DFT results

r²SCAN predicts that the NiPt$_{8}$(0 0 1) surface (space group I4/mmm) (7.7 Å film) has an average distance from each atom to its closest neighbor of 2.675 angstrom, a height difference between the highest and lowest nuclei in the film of 5.734 angstrom and a shortest interatomic distance d$_{min}$ of 2.613 angstrom. mBJ predicts that Ga$_{3}$AlCa$_{4}$O$_{10}$ (space group C2) has a computed electronic band gap of 4.76 eV. HISS gives a (001) slab of TiRbSe$_{2}$ (about 8 Å thick (on the ordered crystal's own axes), with S for the outermost Se) a magnetic moment of 0.25 μB per atom. DFT-LDA gives S substituting for Se in AgGaSe2O8 (space group C2/m) (1 in 8) a computed largest energy gap near the Fermi level of 1.271 eV and a computed HOMO-LUMO gap of 1.271 eV. HISS gives the BiSnAg(1 0 0) surface (space group I4mm) (5.0 Å film) a computed electronic band gap of 0.00 eV. r²SCAN gives a neutral Mg vacancy in Mg2Sc6C (space group Fm-3m) (36-atom cell, from the pure elements) a ΔE$_{f}$ of 2.41 eV. GGA-PBEsol predicts that the Cu$_{2}$Ba$_{3}$O$_{6}$(1 0 1) surface (space group I4/mmm) (11.5 Å film) has a WF of 4.59 eV. MACE-MPA-0 (machine-learned potential) gives a neutral rhenium-on-selenium antisite defect (site 2 of 4) in ReMoNb$_{2}$Se$_{8}$ (space group Pmm2) (24-atom cell, from the pure elements) (remark: doubtful: it includes the strain energy of another functional's geometry) a ΔE$_{f}$ of 4.73 eV. HSE gives NiInSb (space group F$\bar{4}$3m) (remark: doubtful) a DOS within ~0.4 eV of E$_{F}$ of 0.256 states/eV per atom. GGA-PBEsol gives InCuBa$_{3}$ (space group C2/m) a B$_{0}$ of 15 GPa. HSE predicts that the BiNaK$_{2}$(10$\bar{1}$0) surface (space group P6$_{3}$/mmc) (4.9 Å film) has a CBM depth below vacuum of 1.58 eV. rVV10 predicts that a freestanding sheet of Al$_{2}$Mg$_{2}$S$_{3}$Te$_{2}$ (space group P$\bar{3}$m1) (1 layer) has a cleavage energy E$_{cl}$ of 0.32 J m⁻². GGA-PBEsol predicts that Sn$_{2}$Sc$_{2}$Mg (space group P4/mbm) has a mean atomic volume of 22.7 Å^3/atom. r²SCAN predicts that a neutral aluminum interstitial in Al$_{7}$P$_{2}$As$_{3}$Sb$_{2}$ (space group R3m) (56-atom cell) has a largest atomic shift in the host crystal of 2.061 angstrom. N12 gives a rubidium substitutional on strontium in SrAl$_{4}$O$_{7}$ (strontium dialuminate) (space group C2/c) (1 in 4) a net spin magnetisation per cell of 1 μB and a highest spin moment of any atom of 0.462 μB. PBEsol+DMFT gives ZrVI6 (space group P-31m) (remark: not the ground state) a long-time d-shell moment in the paramagnet (maximum over sites) of 3.002 μB and a highest instantaneous on-site magnetic moment of the d electrons of 3.146 μB. HSE predicts that a neutral Co vacancy (next to 11 Co and 1 Ni) in Co8Ni (space group I4/mmm) (27-atom cell) (remark: doubtful: the cells may be in different spin or electronic states, so their differences needn't come from the stated change) has a DOS within ~0.4 eV of E$_{F}$ of 0.293 states/eV per atom, a spin polarisation of the electronic states near the Fermi level of -40.41 %, a net spin magnetisation per cell of 46.64 μB and a highest spin moment of any atom of 2.123 μB. r²SCAN gives Pd substituting for W (site 1 of 2) in monoclinic WO3 (space group P21/c) (1 in 8) a highest spin moment of any atom of 0.167 μB. MACE-MPA-0 (machine-learned potential) gives Bi$_{4}$Ag$_{4}$Pb$_{3}$Ca (space group Cm) a mean atomic volume of 28.7 Å^3/atom. GGA-PBEsol predicts that a (110) slab of RuB$_{2}$ (ruthenium diboride) (about 7 Å thick, with P for the outermost B) has an average distance from each atom to its closest neighbor of 2.001 angstrom, a thickness t measured between outermost atomic centres of 6.825 angstrom and a nearest-neighbor distance between a substituted site and the rest of the film of 2.110 angstrom. r²SCAN gives a neutral La vacancy (next to 2 Pt, 1 Rh and 3 Te) in La4RhPtTe2 (space group P2/m) (32-atom cell) an average outward breathing displacement of the defect's nearest neighbours of -0.032 angstrom and a largest atomic shift in the host crystal of 0.121 angstrom. GGA-PBEsol gives neutral boron in an interstitial position in Ni$_{3}$CrS$_{4}$ (space group P$\bar{4}$3m) (32-atom cell) a DOS within ~0.4 eV of E$_{F}$ of 0.644 states/eV per atom, a net spin magnetisation per cell of 0.000 μB and a highest spin moment of any atom of 0.000 μB. GGA-PBEsol predicts that a neutral vacant tungsten site (site 5 of 5) in CrW$_{5}$N$_{6}$ (space group P3m1) (48-atom cell) has a DOS within ~0.4 eV of E$_{F}$ of 0.604 states/eV per atom, a spin polarisation of the electronic states near the Fermi level of 6.20 % and a highest spin moment of any atom of 1.346 μB. BEEF-vdW predicts that a (110) slab of InCu$_{2}$Mg (about 11 Å thick, with Ag for the outermost Cu) has a WF of 4.40 eV.